Calculated properties

Formula & System & Functional & Remark & Result \\
\hline
fluorinated m-HfO$_{2}$(001) with 7.6 bridging F/nm² & C atom (bonded to H and 2 C; one of 5 alike) of intact adsorbed aniline, coverage 0.95 × 10¹⁴ cm⁻² & r2SCAN ΔSCF on r2SCAN+rVV10 geometries & its lab check passed, but had no case like this; one of several forms of this termination; the surface is metastable, as it has a lower form & E$_{B}$(C 1s) (adsorbate-free surface E$_{vac}$ = 0, calibrated to one experimental line) 290.15 eV \\
reaction 2 MoCl4(g) + 8/3 NH3(g) → Mo2N(s) + 5/6 N2(g) + 8 HCl(g) & - & optB88-vdW//rev-vdW-DF2 & this method missed its lab check, putting depositions too far uphill & reaction energy without zero-point or thermal corrections 2.53 eV; Gibbs free energy of reaction at 200 °C and 1 bar partial pressure of each gas -0.52 eV; Gibbs free energy of reaction at 300 °C and 1 bar partial pressure of each gas -0.99 eV; Gibbs free energy of reaction at 400 °C and 1 bar partial pressure of each gas -1.47 eV \\
reaction Ti(CH2)(CH3)Cp2* → Ti(CH3)Cp2* + CH2* on Si/Ti-terminated C54-TiSi2(131) (axes a < b < c) & - & harmonic transition-state theory on rev-vdW-DF2 & this method missed its lab check on barriers; an adsorbate's ring lies on the surface, and has nearly left its metal; a lower path, on which other bonds change too, may exist & decadic logarithm of the forward rate coefficient in s⁻¹ at 200 °C 1.3; decadic logarithm of the forward rate coefficient in s⁻¹ at 300 °C 3.2; decadic logarithm of the forward rate coefficient in s⁻¹ at 400 °C 4.6; log10 of the backward rate constant in site⁻¹ s⁻¹ at 300 °C and unit coverages -6.5 \\
gaseous Y(NEtMe)2(OH) & name: bis(ethylmethylamido)(hydroxo)yttrium & ωB97X-D3(BJ) & - & centre-to-ligand Y–N distance 2.165 angstrom; distance between the yttrium and oxygen atoms 2.045 angstrom; N–Y–N angle 114 °; angle N-Y-O 123 ° \\